crystal	space group	case	method	result
rhombohedral Ce₃YAu₈In₄	R3̄m, rhombohedral	-	r2SCAN	V/N 22 A^3/atom
monoclinic TiVO₄	C2/m, monoclinic	-	r2SCAN	G-modulus 99 GPa; E-modulus 250 GPa
tetragonal CaTa₂Ru₃ (001)	P4/mmm, tetragonal	-	r2SCAN	workfunction 2.3 eV
orthorhombic Sr₂₃MgSn₄O₃₂	Cmmm, orthorhombic	no spin	r2SCANh	calculated band gap 3.8 eV